Relaxed structures from a DFT study of these cases:
- tris(acetylacetonato)ruthenium adsorbed on amorphous HfO2 with 6.7 OH per nm²
- the reaction O-H* + Ru(acac)3 → O-Ru(acac)2* + Hacac (Ru(acac)3 = tris(acetylacetonato)ruthenium) on amorphous HfO2 with 6.7 OH per nm²
- the reaction Ru(acac)3 → Ru(acac)2* + acac* (Ru(acac)3 = tris(acetylacetonato)ruthenium) on amorphous HfO2 with 6.7 OH per nm²

They can include metastable forms and reference structures, such as a clean host or a free molecule. Learned potentials proposed many of the starting structures, and made any amorphous part.

A slab (C10H41Hf56O130Ru, net moment 1 μB), relaxed in r2SCAN+rVV10 with the first 98 atoms held:
238
Lattice="15.2472 0 0 -0.319 15.6743 0 0 0 35" pbc="T T F"
H 7.604 2.005 6
H -0.179 9.842 6
O 8.225 2.324 6.655
O 0.442 10.161 6.655
H 1.45 0.731 7.021
H 4.524 0.804 7.006
H 8.914 8.568 7.021
H 11.988 8.641 7.006
O 8.821 7.727 7.479
O 1.038 15.564 7.479
O 3.826 1.022 7.627
O 11.291 8.86 7.627
H 10.919 1.131 7.691
H 3.136 8.968 7.691
O 7.547 5.319 7.87
O -0.236 13.156 7.87
O 5.129 7.232 8.066
O 12.593 15.069 8.066
Hf 7.816 3.453 8.209
H 10.625 4.383 8.22
Hf 0.032 11.29 8.209
H 2.842 12.22 8.22
O 5.897 3.012 8.3
O 10.089 3.586 8.312
O 13.361 10.85 8.3
O 2.306 11.423 8.312
O 10.721 0.922 8.61
Hf 7.031 7.106 8.558
O 2.938 8.759 8.61
Hf 14.495 14.944 8.558
O 2.511 3.734 8.75
O 9.975 11.571 8.75
O 11.856 6.194 8.916
Hf 10.344 7.409 8.914
O 4.073 14.031 8.916
Hf 2.561 15.247 8.914
Hf 4.123 2.649 8.981
H 1.353 7.215 8.958
Hf 11.587 10.486 8.981
H 8.817 15.052 8.958
O 14.827 1.235 9.287
O 7.044 9.072 9.287
O 0.89 6.638 9.578
O 8.354 14.475 9.578
O 14.596 4.25 9.751
Hf 4.214 7.455 9.782
O 6.813 12.088 9.751
Hf 11.678 15.292 9.782
O 8.764 6.704 9.932
O 0.981 14.541 9.932
Hf 10.463 2.474 10.042
Hf 2.68 10.312 10.042
O 3.262 1.059 10.13
O 8.433 2.797 10.117
Hf 1.417 4.688 10.109
O 10.726 8.896 10.13
O 0.65 10.634 10.117
Hf 8.881 12.526 10.109
Hf 13.088 5.505 10.356
O 3.423 5.713 10.39
O 6.07 6.754 10.431
Hf 5.305 13.342 10.356
O 10.887 13.55 10.39
O 13.534 14.591 10.431
O 11.571 4.074 10.567
O 3.788 11.911 10.567
O 12.37 1.489 10.836
Hf 14.381 2.308 10.78
O 4.586 9.326 10.836
Hf 6.598 10.145 10.78
O 4.514 3.097 10.872
O 11.978 10.934 10.872
O 10.217 0.44 10.973
O 13.995 7.212 10.951
O 2.434 8.277 10.973
O 6.212 15.049 10.951
O 1.076 2.909 11.216
O 8.54 10.746 11.216
O 6.831 4.718 11.661
Hf 7.788 6.702 11.7
Hf 0.68 7.495 11.69
O 14.295 12.555 11.661
Hf 0.005 14.54 11.7
Hf 8.144 15.332 11.69
Hf 4.758 4.939 11.828
Hf 12.222 12.776 11.828
Hf 2.804 2.056 11.92
Hf 10.268 9.893 11.92
O 0.854 5.526 11.956
O 8.318 13.363 11.956
O 11.955 6.266 12.061
O 4.172 14.104 12.061
O 10.081 2.694 12.168
Hf 8.046 3.218 12.179
O 13.575 4.257 12.203
O 2.298 10.531 12.168
Hf 0.263 11.055 12.179
O 5.792 12.094 12.203
O 1.741 0.349 12.34
O 14.6 0.887 12.266
O 7.279 1.345 12.329
O 9.205 8.184 12.343
O 6.809 8.729 12.267
O 14.753 9.183 12.348
O 9.177 5.191 12.533
O 3.052 4.077 12.602
Hf 11.315 4.388 12.631
O 10.516 11.922 12.599
Hf 3.526 12.228 12.633
O 1.41 13.029 12.555
Hf 11.375 0.89 12.745
Hf 3.608 8.728 12.736
O 4.593 6.861 12.789
Hf 13.126 7.769 12.824
O 12.052 14.705 12.791
Hf 5.362 15.641 12.764
O 11.709 9.127 13.144
O 4.217 1.241 13.161
O 9.629 0.074 13.469
O 12.149 2.618 13.481
O 1.873 7.904 13.471
O 4.351 10.463 13.493
Hf 14.973 4.73 13.6
O 14.612 6.745 13.609
Hf 7.177 12.57 13.608
O 6.757 14.567 13.608
O 7.346 6.663 13.73
O 14.812 14.496 13.734
O 5.153 4.574 13.925
O 12.629 12.415 13.921
Hf 0.581 0.928 13.996
Hf 8.036 8.771 13.991
O 2.196 2.277 14.245
O 7.883 3.569 14.242
O 9.648 10.116 14.222
O 0.101 11.412 14.248
O 14.952 2.766 14.264
O 7.151 10.606 14.257
O 10.669 4.79 14.5
O 2.917 12.64 14.532
Hf 3.089 4.218 14.586
Hf 10.558 12.053 14.582
O 11.816 0.541 14.835
O 1.404 5.286 14.787
Hf 8.741 5.504 14.751
Hf 5.483 6.686 14.754
O 4.06 8.371 14.826
O 8.858 13.11 14.799
Hf 0.96 13.345 14.758
Hf 12.935 14.529 14.751
H 15.048 7.16 14.902
H 7.218 14.983 14.927
O 5.946 1.387 15.015
O 12.24 7.077 15.019
O 13.423 9.227 15.023
Hf 13.14 2.323 15.139
O 13.441 4.495 15.074
O 9.44 7.598 15.079
Hf 11.118 8.862 15.129
Hf 5.358 10.152 15.14
O 5.638 12.334 15.096
O 1.668 15.421 15.074
Hf 3.682 1.025 15.167
O 4.462 14.918 15.323
O 14.254 0.583 15.4
Hf 6.193 3.422 15.378
Hf 2.215 7.311 15.363
O 6.479 8.42 15.404
Hf 13.657 11.268 15.387
Hf 9.659 15.126 15.375
O 3.739 5.958 15.644
O 11.203 13.784 15.626
O 4.128 3.033 15.822
O 0.158 7.427 15.843
O 11.607 10.855 15.787
O 7.591 15.234 15.846
O 6.819 5.366 15.865
O 14.279 13.203 15.876
Hf 11.904 5.31 16.032
Hf 4.1 13.101 16.09
O 11.927 3.141 16.625
H 1.194 3.293 16.577
O 9.789 5.331 16.683
Hf 13.707 8.127 16.725
O 4.22 10.938 16.71
O 1.989 13.139 16.711
Hf 6.267 0.313 16.805
O 2.292 8.715 16.839
O 10.091 0.691 16.949
H 11.169 2.577 16.867
H 3.488 10.332 16.951
H 1.453 9.124 17.073
O 14.281 10.211 17.145
O 6.678 2.442 17.168
O 11.655 8.662 17.197
O 4.209 0.876 17.258
H 9.315 0.743 17.527
H 9.385 5.702 17.471
O 12.935 6.305 17.453
H 1.602 13.609 17.455
H 4.167 1.768 17.621
C 1.446 3.4 17.639
O 5.222 14.066 17.623
H 2.276 4.101 17.728
H 11.324 7.971 17.783
H 1.741 2.419 18.012
H 7.153 2.618 17.984
H 14.458 10.502 18.042
C 0.233 3.927 18.349
O 0.142 5.198 18.405
O 7.39 0.407 18.493
H 5.522 13.775 18.485
H 0.426 7.803 18.601
O 14.715 7.919 18.614
H 14.773 1.963 18.703
C 14.535 3.011 18.834
H 7.353 15.32 19.002
H 11.501 2.201 19.209
Ru 13.837 6.141 19.235
C 13.308 3.302 19.434
H 12.868 1.212 19.738
O 12.843 4.476 19.663
C 12.394 2.186 19.838
O 12.271 7.158 19.966
H 12.068 2.335 20.869
O 14.787 6.075 20.984
H 10.713 8.952 21.033
C 12.068 7.321 21.215
H 9.941 7.383 21.191
C 10.77 7.994 21.553
C 14.227 6.399 22.09
C 12.952 6.953 22.237
H 10.654 8.155 22.622
H 0.754 6.747 23.212
H 12.638 7.173 23.248
H 0.127 5.115 23.34
C 15.082 6.166 23.301
H 14.574 6.435 24.224

A slab (C10H41Hf56O130Ru, net moment 1 μB), relaxed in r2SCAN+rVV10 with the first 98 atoms held:
238
Lattice="15.2472 0 0 -0.319 15.6743 0 0 0 35" pbc="T T F"
H 7.604 2.005 6
H -0.179 9.842 6
O 8.225 2.324 6.655
O 0.442 10.161 6.655
H 1.45 0.731 7.021
H 4.524 0.804 7.006
H 8.914 8.568 7.021
H 11.988 8.641 7.006
O 8.821 7.727 7.479
O 1.038 15.564 7.479
O 3.826 1.022 7.627
O 11.291 8.86 7.627
H 10.919 1.131 7.691
H 3.136 8.968 7.691
O 7.547 5.319 7.87
O -0.236 13.156 7.87
O 5.129 7.232 8.066
O 12.593 15.069 8.066
Hf 7.816 3.453 8.209
H 10.625 4.383 8.22
Hf 0.032 11.29 8.209
H 2.842 12.22 8.22
O 5.897 3.012 8.3
O 10.089 3.586 8.312
O 13.361 10.85 8.3
O 2.306 11.423 8.312
O 10.721 0.922 8.61
Hf 7.031 7.106 8.558
O 2.938 8.759 8.61
Hf 14.495 14.944 8.558
O 2.511 3.734 8.75
O 9.975 11.571 8.75
O 11.856 6.194 8.916
Hf 10.344 7.409 8.914
O 4.073 14.031 8.916
Hf 2.561 15.247 8.914
Hf 4.123 2.649 8.981
H 1.353 7.215 8.958
Hf 11.587 10.486 8.981
H 8.817 15.052 8.958
O 14.827 1.235 9.287
O 7.044 9.072 9.287
O 0.89 6.638 9.578
O 8.354 14.475 9.578
O 14.596 4.25 9.751
Hf 4.214 7.455 9.782
O 6.813 12.088 9.751
Hf 11.678 15.292 9.782
O 8.764 6.704 9.932
O 0.981 14.541 9.932
Hf 10.463 2.474 10.042
Hf 2.68 10.312 10.042
O 3.262 1.059 10.13
O 8.433 2.797 10.117
Hf 1.417 4.688 10.109
O 10.726 8.896 10.13
O 0.65 10.634 10.117
Hf 8.881 12.526 10.109
Hf 13.088 5.505 10.356
O 3.423 5.713 10.39
O 6.07 6.754 10.431
Hf 5.305 13.342 10.356
O 10.887 13.55 10.39
O 13.534 14.591 10.431
O 11.571 4.074 10.567
O 3.788 11.911 10.567
O 12.37 1.489 10.836
Hf 14.381 2.308 10.78
O 4.586 9.326 10.836
Hf 6.598 10.145 10.78
O 4.514 3.097 10.872
O 11.978 10.934 10.872
O 10.217 0.44 10.973
O 13.995 7.212 10.951
O 2.434 8.277 10.973
O 6.212 15.049 10.951
O 1.076 2.909 11.216
O 8.54 10.746 11.216
O 6.831 4.718 11.661
Hf 7.788 6.702 11.7
Hf 0.68 7.495 11.69
O 14.295 12.555 11.661
Hf 0.005 14.54 11.7
Hf 8.144 15.332 11.69
Hf 4.758 4.939 11.828
Hf 12.222 12.776 11.828
Hf 2.804 2.056 11.92
Hf 10.268 9.893 11.92
O 0.854 5.526 11.956
O 8.318 13.363 11.956
O 11.955 6.266 12.061
O 4.172 14.104 12.061
O 10.081 2.694 12.168
Hf 8.046 3.218 12.179
O 13.575 4.257 12.203
O 2.298 10.531 12.168
Hf 0.263 11.055 12.179
O 5.792 12.094 12.203
O 1.738 0.347 12.339
O 14.597 0.886 12.267
O 7.28 1.344 12.329
O 9.197 8.187 12.336
O 6.803 8.731 12.268
O 14.747 9.184 12.335
O 9.181 5.19 12.535
O 3.051 4.077 12.599
Hf 11.313 4.39 12.638
O 10.515 11.921 12.598
Hf 3.526 12.228 12.634
O 1.407 13.025 12.555
Hf 11.377 0.889 12.745
Hf 3.605 8.727 12.737
O 4.588 6.862 12.787
Hf 13.137 7.79 12.792
O 12.054 14.696 12.797
Hf 5.363 15.641 12.765
O 11.688 9.098 13.142
O 4.217 1.24 13.158
O 9.632 0.073 13.468
O 12.145 2.616 13.487
O 1.863 7.906 13.468
O 4.351 10.463 13.491
Hf 14.953 4.732 13.615
O 14.577 6.742 13.611
Hf 7.175 12.569 13.607
O 6.761 14.567 13.608
O 7.342 6.662 13.727
O 14.81 14.491 13.734
O 5.15 4.574 13.921
O 12.626 12.391 13.924
Hf 0.579 0.927 13.995
Hf 8.031 8.77 13.988
O 2.194 2.273 14.237
O 7.884 3.569 14.241
O 9.647 10.116 14.225
O 0.106 11.398 14.25
O 14.948 2.766 14.268
O 7.15 10.607 14.26
O 10.683 4.812 14.508
O 2.915 12.637 14.533
Hf 3.083 4.219 14.583
Hf 10.552 12.049 14.583
O 11.817 0.535 14.836
O 1.396 5.289 14.78
Hf 8.746 5.508 14.751
Hf 5.48 6.684 14.753
O 4.052 8.372 14.826
O 8.858 13.11 14.8
Hf 0.957 13.341 14.761
Hf 12.939 14.519 14.756
H 15.039 7.188 14.896
H 7.224 14.987 14.923
O 5.947 1.386 15.011
O 13.408 9.212 14.991
Hf 13.136 2.319 15.146
O 13.421 4.485 15.093
O 9.435 7.587 15.061
Hf 11.115 8.851 15.13
Hf 5.355 10.151 15.14
O 5.636 12.335 15.093
O 1.665 15.417 15.073
Hf 3.681 1.024 15.163
O 12.233 7.082 15.174
O 4.462 14.917 15.314
O 14.253 0.576 15.4
Hf 6.193 3.425 15.375
Hf 2.207 7.308 15.361
O 6.474 8.419 15.401
Hf 13.658 11.237 15.378
Hf 9.664 15.127 15.374
O 3.732 5.956 15.638
O 11.203 13.779 15.627
O 4.127 3.03 15.812
O 0.15 7.447 15.832
O 11.584 10.861 15.821
O 7.597 15.239 15.843
O 6.809 5.368 15.862
O 14.28 13.185 15.872
Hf 11.88 5.271 16.104
Hf 4.099 13.103 16.088
H 1.188 3.258 16.483
O 11.908 3.103 16.643
O 9.765 5.316 16.691
Hf 13.658 8.055 16.724
O 4.218 10.94 16.709
O 1.988 13.138 16.712
Hf 6.269 0.316 16.799
H 11.159 2.52 16.876
O 2.288 8.697 16.851
O 10.101 0.693 16.951
H 3.488 10.335 16.958
H 1.444 9.095 17.085
O 6.674 2.443 17.165
O 11.645 8.687 17.204
O 14.194 10.17 17.159
O 4.209 0.873 17.253
H 9.321 0.751 17.525
C 1.446 3.307 17.547
H 9.396 5.769 17.455
O 12.941 6.243 17.507
H 1.603 13.609 17.456
H 4.163 1.764 17.621
H 11.59 9.58 17.563
O 5.224 14.069 17.618
H 2.299 3.976 17.664
H 1.711 2.301 17.875
H 7.154 2.624 17.977
H 14.473 10.443 18.036
C 0.256 3.844 18.283
O 0.164 5.118 18.31
O 7.398 0.406 18.484
H 0.463 7.742 18.5
H 5.5 13.799 18.494
O 14.755 7.855 18.572
H 14.815 1.886 18.697
C 14.582 2.936 18.821
H 7.375 15.312 18.975
H 11.789 1.874 19.079
Ru 13.924 6.067 19.246
C 13.381 3.233 19.474
O 12.94 4.408 19.725
C 12.477 2.113 19.895
H 13.041 1.21 20.125
O 12.453 7.087 20.136
H 11.886 2.416 20.758
O 14.987 5.927 20.923
H 10.201 7.405 21.339
C 12.315 7.154 21.399
H 11.101 8.893 21.578
C 11.058 7.838 21.856
C 14.499 6.153 22.085
C 13.239 6.692 22.349
H 10.916 7.762 22.932
H 1.1 6.383 23.114
H 0.445 4.756 23.156
C 0.176 5.812 23.217
H 12.977 6.831 23.389
H 14.979 6.018 24.189

A slab (C15H49Hf56O132Ru, net moment 1 μB), relaxed in r2SCAN+rVV10 with the first 98 atoms held:
253
Lattice="15.2472 0 0 -0.319 15.6743 0 0 0 35" pbc="T T F"
H 7.604 2.005 6
H -0.179 9.842 6
O 8.225 2.324 6.655
O 0.442 10.161 6.655
H 1.45 0.731 7.021
H 4.524 0.804 7.006
H 8.914 8.568 7.021
H 11.988 8.641 7.006
O 8.821 7.727 7.479
O 1.038 15.564 7.479
O 3.826 1.022 7.627
O 11.291 8.86 7.627
H 10.919 1.131 7.691
H 3.136 8.968 7.691
O 7.547 5.319 7.87
O -0.236 13.156 7.87
O 5.129 7.232 8.066
O 12.593 15.069 8.066
Hf 7.816 3.453 8.209
H 10.625 4.383 8.22
Hf 0.032 11.29 8.209
H 2.842 12.22 8.22
O 5.897 3.012 8.3
O 10.089 3.586 8.312
O 13.361 10.85 8.3
O 2.306 11.423 8.312
O 10.721 0.922 8.61
Hf 7.031 7.106 8.558
O 2.938 8.759 8.61
Hf 14.495 14.944 8.558
O 2.511 3.734 8.75
O 9.975 11.571 8.75
O 11.856 6.194 8.916
Hf 10.344 7.409 8.914
O 4.073 14.031 8.916
Hf 2.561 15.247 8.914
Hf 4.123 2.649 8.981
H 1.353 7.215 8.958
Hf 11.587 10.486 8.981
H 8.817 15.052 8.958
O 14.827 1.235 9.287
O 7.044 9.072 9.287
O 0.89 6.638 9.578
O 8.354 14.475 9.578
O 14.596 4.25 9.751
Hf 4.214 7.455 9.782
O 6.813 12.088 9.751
Hf 11.678 15.292 9.782
O 8.764 6.704 9.932
O 0.981 14.541 9.932
Hf 10.463 2.474 10.042
Hf 2.68 10.312 10.042
O 3.262 1.059 10.13
O 8.433 2.797 10.117
Hf 1.417 4.688 10.109
O 10.726 8.896 10.13
O 0.65 10.634 10.117
Hf 8.881 12.526 10.109
Hf 13.088 5.505 10.356
O 3.423 5.713 10.39
O 6.07 6.754 10.431
Hf 5.305 13.342 10.356
O 10.887 13.55 10.39
O 13.534 14.591 10.431
O 11.571 4.074 10.567
O 3.788 11.911 10.567
O 12.37 1.489 10.836
Hf 14.381 2.308 10.78
O 4.586 9.326 10.836
Hf 6.598 10.145 10.78
O 4.514 3.097 10.872
O 11.978 10.934 10.872
O 10.217 0.44 10.973
O 13.995 7.212 10.951
O 2.434 8.277 10.973
O 6.212 15.049 10.951
O 1.076 2.909 11.216
O 8.54 10.746 11.216
O 6.831 4.718 11.661
Hf 7.788 6.702 11.7
Hf 0.68 7.495 11.69
O 14.295 12.555 11.661
Hf 0.005 14.54 11.7
Hf 8.144 15.332 11.69
Hf 4.758 4.939 11.828
Hf 12.222 12.776 11.828
Hf 2.804 2.056 11.92
Hf 10.268 9.893 11.92
O 0.854 5.526 11.956
O 8.318 13.363 11.956
O 11.955 6.266 12.061
O 4.172 14.104 12.061
O 10.081 2.694 12.168
Hf 8.046 3.218 12.179
O 13.575 4.257 12.203
O 2.298 10.531 12.168
Hf 0.263 11.055 12.179
O 5.792 12.094 12.203
O 1.75 0.343 12.336
O 14.617 0.888 12.257
O 7.283 1.353 12.328
O 9.195 8.174 12.329
O 6.803 8.713 12.258
O 14.746 9.184 12.33
O 3.044 4.085 12.593
Hf 11.335 4.368 12.635
O 9.185 5.193 12.569
O 10.494 11.925 12.556
Hf 3.547 12.223 12.632
O 1.41 13.022 12.562
Hf 3.588 8.73 12.742
Hf 11.332 0.862 12.786
O 4.582 6.866 12.794
Hf 13.143 7.796 12.765
O 12.09 14.732 12.784
Hf 5.361 15.642 12.757
O 11.692 9.086 13.148
O 4.205 1.234 13.156
O 12.143 2.615 13.496
O 1.848 7.913 13.469
O 4.341 10.459 13.501
O 9.673 0.008 13.557
Hf 14.961 4.737 13.599
O 14.56 6.742 13.602
Hf 7.171 12.594 13.636
O 6.768 14.596 13.61
O 7.332 6.655 13.731
O 14.826 14.5 13.728
O 5.141 4.572 13.912
O 12.636 12.37 13.869
Hf 0.577 0.939 13.978
Hf 8.02 8.769 13.975
O 2.181 2.283 14.222
O 9.634 10.087 14.178
O 7.118 10.59 14.247
O 14.939 2.778 14.256
O 7.891 3.556 14.261
O 0.102 11.418 14.259
O 10.69 4.754 14.536
Hf 10.481 12.056 14.53
O 2.935 12.666 14.531
Hf 3.066 4.22 14.576
Hf 8.748 5.515 14.736
Hf 5.461 6.698 14.748
Hf 0.963 13.337 14.743
Hf 12.952 14.549 14.729
O 1.382 5.282 14.813
O 4.028 8.376 14.838
O 8.769 12.97 14.834
H 7.389 15.209 14.827
O 11.822 0.602 14.884
H 15 7.164 14.922
O 5.927 1.398 14.96
O 13.408 9.259 15.015
Hf 3.653 1.025 15.15
O 13.42 4.526 15.054
O 9.434 7.589 15.062
Hf 11.122 8.876 15.132
Hf 5.345 10.151 15.149
O 5.621 12.329 15.106
O 1.665 15.429 15.074
Hf 13.147 2.332 15.151
Hf 6.163 3.435 15.344
O 12.25 7.105 15.256
O 4.478 14.936 15.315
O 14.271 0.598 15.381
Hf 2.191 7.294 15.378
O 6.462 8.412 15.41
Hf 13.614 11.293 15.352
O 11.179 13.777 15.386
O 3.732 5.945 15.625
Hf 9.807 15.236 15.697
O 4.091 3.028 15.808
O 0.121 7.424 15.844
O 11.529 10.872 15.785
O 7.69 15.489 15.756
O 6.809 5.357 15.867
O 14.251 13.23 15.859
Hf 11.896 5.305 16.054
Hf 4.106 13.119 16.096
H 9.209 1.883 16.614
Hf 6.277 0.355 16.705
O 9.803 5.428 16.688
O 4.22 10.96 16.736
O 1.992 13.149 16.711
O 12.078 3.182 16.754
Hf 13.724 8.2 16.786
O 9.886 1.332 17.035
O 2.32 8.512 16.965
H 3.491 10.378 17.024
H 11.362 2.598 17.078
O 4.223 0.868 17.234
O 6.552 2.43 17.15
O 11.644 8.712 17.231
O 14.063 10.325 17.187
H 9.529 6.121 17.296
O 11.537 15.402 17.318
H 1.6 13.625 17.448
O 9.224 14.01 17.373
H 1.535 8.597 17.528
H 8.685 11.463 17.51
H 4.178 1.762 17.593
O 13.003 6.273 17.595
H 11.596 9.62 17.557
O 5.333 14.106 17.568
H 7.127 2.798 17.855
H 14.581 10.496 17.977
C 9.935 13.115 17.961
C 11.972 14.463 18.036
H 14.018 15.04 17.992
H 7.399 5.499 18.087
C 11.285 13.245 18.237
H 7.766 15.122 18.29
O 7.613 0.292 18.422
C 9.177 11.893 18.388
H 5.738 13.798 18.381
H 13.293 5.993 18.463
O 14.857 8.287 18.477
O 8.439 3.217 18.626
C 13.284 14.705 18.728
H 11.786 12.448 18.77
H -0.047 7.5 18.903
H 9.811 11.143 18.861
Ru 9.243 1.424 19.063
C 7.819 5.428 19.096
H 8.381 12.183 19.082
C 8.818 4.319 19.162
H 13.658 13.817 19.238
H 8.246 6.384 19.396
H 13.146 15.515 19.45
H 13.134 3.736 19.507
O 10.931 2.291 19.642
C 10.068 4.509 19.756
H 6.993 5.191 19.774
O 9.701 15.378 19.771
C 11.065 3.541 19.887
H 10.31 5.513 20.077
C 12.443 3.928 20.332
H 12.5 4.974 20.628
O 8.464 1.85 20.826
H 10.157 13.018 20.894
H 11.624 13.968 20.944
C 9.834 15.127 21.014
H 12.756 3.294 21.164
C 10.618 13.892 21.357
C 8.782 1.304 21.939
C 9.61 0.197 22.072
H 10.675 13.744 22.432
H 7.07 1.896 23.053
C 8.157 1.948 23.139
H 9.478 15.511 23.074
H 8.426 3.006 23.162
H 8.467 1.473 24.067

A slab (C15H49Hf56O132Ru, net moment 1 μB), relaxed in r2SCAN+rVV10 with the first 98 atoms held:
253
Lattice="15.2472 0 0 -0.319 15.6743 0 0 0 35" pbc="T T F"
H 7.604 2.005 6
H -0.179 9.842 6
O 8.225 2.324 6.655
O 0.442 10.161 6.655
H 1.45 0.731 7.021
H 4.524 0.804 7.006
H 8.914 8.568 7.021
H 11.988 8.641 7.006
O 8.821 7.727 7.479
O 1.038 15.564 7.479
O 3.826 1.022 7.627
O 11.291 8.86 7.627
H 10.919 1.131 7.691
H 3.136 8.968 7.691
O 7.547 5.319 7.87
O -0.236 13.156 7.87
O 5.129 7.232 8.066
O 12.593 15.069 8.066
Hf 7.816 3.453 8.209
H 10.625 4.383 8.22
Hf 0.032 11.29 8.209
H 2.842 12.22 8.22
O 5.897 3.012 8.3
O 10.089 3.586 8.312
O 13.361 10.85 8.3
O 2.306 11.423 8.312
O 10.721 0.922 8.61
Hf 7.031 7.106 8.558
O 2.938 8.759 8.61
Hf 14.495 14.944 8.558
O 2.511 3.734 8.75
O 9.975 11.571 8.75
O 11.856 6.194 8.916
Hf 10.344 7.409 8.914
O 4.073 14.031 8.916
Hf 2.561 15.247 8.914
Hf 4.123 2.649 8.981
H 1.353 7.215 8.958
Hf 11.587 10.486 8.981
H 8.817 15.052 8.958
O 14.827 1.235 9.287
O 7.044 9.072 9.287
O 0.89 6.638 9.578
O 8.354 14.475 9.578
O 14.596 4.25 9.751
Hf 4.214 7.455 9.782
O 6.813 12.088 9.751
Hf 11.678 15.292 9.782
O 8.764 6.704 9.932
O 0.981 14.541 9.932
Hf 10.463 2.474 10.042
Hf 2.68 10.312 10.042
O 3.262 1.059 10.13
O 8.433 2.797 10.117
Hf 1.417 4.688 10.109
O 10.726 8.896 10.13
O 0.65 10.634 10.117
Hf 8.881 12.526 10.109
Hf 13.088 5.505 10.356
O 3.423 5.713 10.39
O 6.07 6.754 10.431
Hf 5.305 13.342 10.356
O 10.887 13.55 10.39
O 13.534 14.591 10.431
O 11.571 4.074 10.567
O 3.788 11.911 10.567
O 12.37 1.489 10.836
Hf 14.381 2.308 10.78
O 4.586 9.326 10.836
Hf 6.598 10.145 10.78
O 4.514 3.097 10.872
O 11.978 10.934 10.872
O 10.217 0.44 10.973
O 13.995 7.212 10.951
O 2.434 8.277 10.973
O 6.212 15.049 10.951
O 1.076 2.909 11.216
O 8.54 10.746 11.216
O 6.831 4.718 11.661
Hf 7.788 6.702 11.7
Hf 0.68 7.495 11.69
O 14.295 12.555 11.661
Hf 0.005 14.54 11.7
Hf 8.144 15.332 11.69
Hf 4.758 4.939 11.828
Hf 12.222 12.776 11.828
Hf 2.804 2.056 11.92
Hf 10.268 9.893 11.92
O 0.854 5.526 11.956
O 8.318 13.363 11.956
O 11.955 6.266 12.061
O 4.172 14.104 12.061
O 10.081 2.694 12.168
Hf 8.046 3.218 12.179
O 13.575 4.257 12.203
O 2.298 10.531 12.168
Hf 0.263 11.055 12.179
O 5.792 12.094 12.203
O 1.736 0.347 12.335
O 14.6 0.893 12.264
O 7.285 1.347 12.33
O 9.2 8.177 12.339
O 6.812 8.72 12.266
O 14.743 9.185 12.326
O 3.043 4.082 12.591
Hf 11.328 4.379 12.63
O 9.176 5.178 12.557
O 10.5 11.915 12.574
Hf 3.539 12.226 12.634
O 1.41 13.027 12.558
Hf 3.589 8.728 12.744
Hf 11.344 0.869 12.779
O 4.586 6.868 12.791
Hf 13.141 7.806 12.757
O 12.073 14.716 12.795
Hf 5.356 15.648 12.759
O 4.191 1.227 13.151
O 11.676 9.074 13.165
O 9.654 0.011 13.536
O 12.114 2.624 13.521
O 1.847 7.912 13.468
O 4.35 10.459 13.495
Hf 14.951 4.739 13.608
O 14.541 6.738 13.605
Hf 7.183 12.578 13.62
O 6.755 14.574 13.595
O 7.343 6.653 13.734
O 14.817 14.5 13.729
O 5.141 4.573 13.9
O 12.627 12.37 13.883
Hf 0.57 0.936 13.983
Hf 8.039 8.758 13.992
O 2.174 2.283 14.228
O 9.643 10.093 14.224
O 0.109 11.413 14.249
O 14.922 2.773 14.267
O 7.91 3.545 14.259
O 7.145 10.596 14.252
O 10.739 4.913 14.488
O 2.932 12.654 14.532
Hf 3.068 4.219 14.574
Hf 10.514 12.047 14.554
Hf 0.964 13.343 14.748
O 1.379 5.275 14.811
Hf 8.755 5.509 14.751
Hf 5.471 6.69 14.75
O 4.031 8.377 14.838
O 8.837 13.102 14.78
Hf 12.949 14.533 14.752
H 7.284 15.091 14.815
O 11.798 0.565 14.866
O 5.916 1.38 14.939
H 15.005 7.166 14.919
O 13.41 9.246 15.009
O 13.404 4.52 15.061
O 9.45 7.56 15.085
Hf 5.355 10.151 15.142
O 5.636 12.329 15.101
O 1.658 15.427 15.071
Hf 3.654 1.027 15.153
Hf 13.139 2.32 15.16
Hf 11.139 8.87 15.172
Hf 6.172 3.431 15.332
O 12.255 7.116 15.346
O 4.464 14.927 15.307
O 14.255 0.592 15.391
Hf 2.199 7.294 15.38
O 6.466 8.413 15.401
Hf 13.638 11.274 15.356
O 11.214 13.741 15.498
O 3.735 5.941 15.618
Hf 9.728 15.145 15.565
O 7.618 15.375 15.747
O 4.102 3.027 15.802
O 0.133 7.421 15.837
O 11.559 10.87 15.814
O 6.803 5.348 15.855
O 14.272 13.217 15.856
Hf 11.893 5.29 16.085
Hf 4.111 13.111 16.097
H 9.112 1.923 16.415
Hf 6.272 0.332 16.697
O 9.795 5.123 16.697
O 4.224 10.949 16.723
O 2 13.153 16.71
O 12.208 3.203 16.818
Hf 13.741 8.183 16.796
O 9.682 1.293 16.879
O 2.327 8.493 16.977
H 3.498 10.364 17.013
O 6.652 2.419 17.077
O 4.227 0.86 17.227
O 14.133 10.313 17.16
O 11.686 8.711 17.264
O 11.405 15.472 17.308
H 11.593 2.738 17.41
H 1.614 13.631 17.448
O 9.115 13.968 17.377
H 9.351 4.715 17.452
O 13.086 6.229 17.611
H 1.551 8.552 17.555
H 11.622 9.594 17.646
O 5.301 14.096 17.574
H 4.188 1.722 17.656
H 7.156 2.757 17.852
H 14.633 10.481 17.962
H 13.704 5.745 18.163
H 5.777 13.829 18.362
O 7.455 0.35 18.525
O 14.881 8.295 18.482
C 11.29 15.463 18.536
C 9.174 14.172 18.597
H 13.542 0.646 18.822
O 8.329 3.326 18.795
H 8.222 6.027 18.807
Ru 9.225 1.319 18.873
H 7.679 12.689 18.925
H 6.878 0.888 19.143
H 15.062 7.555 19.063
O 10.892 2.389 19.181
C 10.027 15.173 19.204
C 12.821 0.051 19.381
C 8.337 13.329 19.511
H 13.163 3.449 19.607
H 12.067 4.822 19.619
H 12.963 14.76 19.611
C 7.861 4.13 19.702
H 9.599 5.385 19.693
C 8.512 5.487 19.714
O 5.893 1.768 20.008
H 8.985 12.706 20.134
C 12.362 3.926 20.173
H 7.763 13.977 20.175
H 12.562 0.532 20.324
C 11.188 2.999 20.27
H 10.109 15.076 20.286
C 6.804 3.912 20.569
H 8.22 6.082 20.577
C 5.874 2.83 20.651
O 8.815 1.316 20.815
H 12.723 4.228 21.154
H 6.576 4.748 21.219
H 4.115 3.894 21.287
C 10.507 2.849 21.477
H 4.104 2.151 21.649
C 4.721 3.045 21.612
C 9.388 2.031 21.7
H 10.883 3.405 22.325
H 5.089 3.283 22.613
C 8.766 1.97 23.061
H 7.873 2.602 23.056
H 8.444 0.952 23.277
H 9.44 2.323 23.838
